DFT results

compound, system, method, remark, electron Schottky barrier shift (positive if the effective work function rises) [eV]
O_N in the TiN(001)/a-HfO2/TiN(001) stack with 5.2 excess O per nm², "4.3 Å inside the electrode from interface 1, at a site bonded to 6 Ti, 8.6×10¹³ per cm²", r²SCAN, one site in one model; only its sign was checked against measurements, -0.02